Simulation summary

r²SCAN with a full core hole gives an O atom (neighbours Ga at 1.87 Å (which has 4 O), In at 2.18 Å (5 O), In at 2.26 Å (3 O), In at 2.34 Å (6 O); 2.45 Å from the defect) at an O vacancy (charge 0; the missing O was bonded to 2 In and 1 Ga; nearest metals In at 1.4 Å, Ga at 1.8 Å, In at 2.9 Å, In at 3.3 Å and Zn at 3.5 Å) in a-InGaZnO (In:Ga:Zn = 3:1:1) (1 eV broadening, energy scale calibrated to ZnO's measured peak) (remark: such values missed their lab check; a learned potential made the glass; includes a lasting rearrangement of the glass) a 5th peak energy in O K-XANES (of 5 peaks) of 546.5 eV.
r²SCAN with half a core hole predicts that an O atom (neighbours Ga at 1.84 Å (which has 4 O), In at 2.09 Å (5 O), In at 2.30 Å (6 O)) in amorphous In-Ga oxide (In:Ga = 3:1) (defect-free, quenched sample 8, 1 eV broadening, energy scale calibrated to ZnO's measured peak) (remark: such values missed their lab check; a learned potential made the glass) has a 5th peak energy in O K-XANES (of 5 peaks) of 547.1 eV.
r²SCAN with a full core hole gives an O atom (neighbours Ga at 1.82 Å (which has 4 O), In at 2.05 Å (5 O), In at 2.15 Å (6 O); 1.91 Å from the defect) at an O vacancy (charge +2; the missing O was bonded to 2 In, 1 Ga and 1 Zn; nearest metals In at 2.3 Å, In at 2.6 Å, Zn at 2.7 Å, Ga at 2.7 Å and In at 3.4 Å) in a-InGaZnO (In:Ga:Zn = 2:3:1) (1 eV broadening, energy scale calibrated to ZnO's measured peak) (remark: such values missed their lab check; a learned potential made the glass) a 5th peak energy in O K-XANES (of 5 peaks) of 544.5 eV.
LAK with a full core hole on r²SCAN geometries gives an O atom (neighbours Ga at 1.85 Å (which has 4 O), Zn at 1.91 Å (4 O), In at 2.23 Å (5 O), In at 2.24 Å (6 O); 3.13 Å from the defect) at an O vacancy (charge +2; the missing O was bonded to 1 In and 2 Ga; nearest metals Ga at 1.7 Å, Ga at 2.2 Å, In at 2.3 Å, Zn at 3.1 Å and In at 3.3 Å) in a-InGaZnO (In:Ga:Zn = 2:1:1) (1 eV broadening, energy scale calibrated to ZnO's measured peak) (remark: such values missed their lab check; a learned potential made the glass; includes a lasting rearrangement of the glass) a 5th peak energy in O K-XANES (of 5 peaks) of 546.5 eV.
r²SCAN with a full core hole gives an O atom (neighbours In at 2.07 Å (which has 5 O), In at 2.12 Å (6 O), In at 2.14 Å (6 O)) in a-InGaZnO (In:Ga:Zn = 10:1:1) (defect-free, quenched sample 7, 1 eV broadening, energy scale calibrated to ZnO's measured peak) (remark: such values missed their lab check; a learned potential made the glass) a 5th peak energy in O K-XANES (of 5 peaks) of 546.8 eV.